DFT results

Crystal & System & Method & Remark & Result \\
\hline
amorphous HfO$_2$ with 6.7 OH per 100 Å² of surface & reaction MoO2Cl2 → MoO2Cl* + Cl* at a full inhibitor layer of acetylacetone (enol) (bound by Hacac + OH* → C5H7O2* + H2O; 3.3 per nm²), less one molecule per cell,, 1.19 nm² supercell, gas pressure 10 Pa & transition-state theory on HSE06-D3(BJ)//r2SCAN+rVV10 & not checked against measurements; from a constrained structure, not a true saddle; one patch of a glass that a learned potential made; the product can fall back, so it assumes a further step that takes 1 s; the top may be a constrained point on the way into the layer; with estimated vibrations & base-10 logarithm of the per-site net rate in s⁻¹ at 250 °C, assuming no competing reactions -1.5; base-10 logarithm of the per-site net rate in s⁻¹ at 400 °C, assuming no competing reactions -3.2; base-10 logarithm of the per-site net rate in s⁻¹ at 550 °C, assuming no competing reactions -5.1 \\
dehydrated amorphous SiO$_2$ with 1.4 free OH groups per nm² and strained, exposed Si atoms & reaction [C6H5N]H* + MoO2Cl2 → [C6H5N]MoO2Cl* + HCl at a full inhibitor layer of aniline (bound by aniline → C6H6N* + H*; 1.4 per nm²), 1.45 nm² supercell, gas pressure 10 Pa & transition-state theory on optB88-vdW//r2SCAN+rVV10 & not checked against measurements; one patch of a glass that a learned potential made; the slab has a lower form; with estimated vibrations & base-10 logarithm of the per-site net rate in s⁻¹ at 250 °C, assuming no competing reactions -5.4; base-10 logarithm of the per-site net rate in s⁻¹ at 400 °C, assuming no competing reactions -4.5; base-10 logarithm of the per-site net rate in s⁻¹ at 550 °C, assuming no competing reactions -3.9 \\
amorphous Al$_2$O$_3$ with 7.2 OH per 100 Å² of surface & reaction Ru(tmm)(CO)3 → Ru(tmm)(CO)2* + CO (Ru(tmm)(CO)3 = tricarbonyl(trimethylenemethane)ruthenium) at a full inhibitor layer of ethanol (bound by EtOH + OH* → C2H5O* + H2O; 5.4 per nm²), 1.11 nm² supercell, gas pressure 10 Pa & transition-state theory on ωB97M-V//r2SCAN+rVV10 & not checked against measurements; from a constrained structure, not a true saddle; one patch of a glass that a learned potential made; the final products' energy is unknown; the slab has a lower form; with estimated vibrations & base-10 logarithm of the per-site net rate in s⁻¹ at 150 °C, assuming no competing reactions -47.5; base-10 logarithm of the per-site net rate in s⁻¹ at 250 °C, assuming no competing reactions -38.5; base-10 logarithm of the per-site net rate in s⁻¹ at 350 °C, assuming no competing reactions -32.3 \\
bare Ru(0001) & reaction [C5H5N]* + Ru(dmbd)(CO)3 → [C5H5N]Ru(dmbd)(CO)2* + CO (Ru(dmbd)(CO)3 = tricarbonyl(2,3-dimethylbutadiene)ruthenium) at a full inhibitor layer of pyridine (bound by pyridine → pyridine*; 2.5 per nm²), 1.57 nm² cell, gas at 10 Pa & transition-state theory on optB88-vdW//r2SCAN+rVV10 & not checked against measurements; from a constrained structure, not a true saddle; with estimated vibrations & base-10 logarithm of the per-site net rate in s⁻¹ at 150 °C, assuming no competing reactions -13.2; base-10 logarithm of the per-site net rate in s⁻¹ at 250 °C, assuming no competing reactions -11.2; base-10 logarithm of the per-site net rate in s⁻¹ at 350 °C, assuming no competing reactions -9.9 \\
Cu native-oxide surrogate, Cu$_2$O(100) with 5.6 bridging OH per square nanometer & reaction Ru(tmm)(CO)3 → Ru(tmm)(CO)2* + CO (Ru(tmm)(CO)3 = tricarbonyl(trimethylenemethane)ruthenium) at a full inhibitor layer of 3-hexyne (bound by hexyne + H* → C6H11*; 2.8 per nm²), less one molecule per cell,, 1.43 nm² supercell, gas pressure 10 Pa & transition-state theory on r2SCAN+rVV10 & not checked against measurements; with estimated vibrations & base-10 logarithm of the per-site net rate in s⁻¹ at 150 °C, assuming no competing reactions -13.3; base-10 logarithm of the per-site net rate in s⁻¹ at 250 °C, assuming no competing reactions -11.0; base-10 logarithm of the per-site net rate in s⁻¹ at 350 °C, assuming no competing reactions -9.5 \\
W(110) (clean surface) & reaction C6H9* + H2O → hexyne + OH* at a full inhibitor layer of 3-hexyne (bound by hexyne → C6H9* + ½ H2; 3.4 per nm²), 1.48 nm² supercell, gas pressure 10 Pa & transition-state theory on rev-vdW-DF2//r2SCAN+rVV10 & r2SCAN+rVV10 missed its lab check on layers' densities and losses; the loss may only thin the layer & base-10 logarithm of the per-site net rate in s⁻¹ at 150 °C, assuming no competing reactions -17.4; base-10 logarithm of the per-site net rate in s⁻¹ at 250 °C, assuming no competing reactions -12.5; base-10 logarithm of the per-site net rate in s⁻¹ at 350 °C, assuming no competing reactions -9.2; base-10 logarithm of the per-site net rate in s⁻¹ at 450 °C, assuming no competing reactions -6.9 \\
amorphous Si$_3$N$_4$ with surface densities of 4.3 NH$_2$ and 4.3 NH per nm² & reaction N-H* + RuCpEt(CO)2 → N-RuEt(CO)2* + CpH (RuCpEt(CO)2 = dicarbonyl(cyclopentadienyl)(ethyl)ruthenium) at a full inhibitor layer of acetic acid (bound by AcOH + NH2* → C2H3O2* + NH3; 4.3 per nm²), less one molecule per cell,, 1.16 nm² supercell, gas pressure 10 Pa & transition-state theory on ωB97M-V//r2SCAN+rVV10 & not checked against measurements; its edge-sharing tetrahedra may be unusually reactive; one patch of a glass that a learned potential made; the slab has a lower form; with estimated vibrations & base-10 logarithm of the per-site net rate in s⁻¹ at 150 °C, assuming no competing reactions -23.3; base-10 logarithm of the per-site net rate in s⁻¹ at 250 °C, assuming no competing reactions -19.2; base-10 logarithm of the per-site net rate in s⁻¹ at 350 °C, assuming no competing reactions -16.4 \\
clean (100) surface of TiN & reaction MoO2Cl2 → MoO2Cl* + Cl* at a full inhibitor layer of ethanethiol (bound by EtSH → C2H5S* + ½ H2; 5.0 per nm²), less one molecule per cell,, 1.78 nm² supercell, gas pressure 10 Pa & transition-state theory on rev-vdW-DF2//r2SCAN+rVV10 & not checked against measurements; from a constrained structure, not a true saddle; its electronic state is in doubt; other bonds change too; the inhibitors move aside, over an unknown barrier; the product can fall back, so it assumes a further step that takes 1 s; with estimated vibrations & base-10 logarithm of the per-site net rate in s⁻¹ at 250 °C, assuming no competing reactions 1.3; base-10 logarithm of the per-site net rate in s⁻¹ at 400 °C, assuming no competing reactions 1.2; base-10 logarithm of the per-site net rate in s⁻¹ at 550 °C, assuming no competing reactions 0.6 \\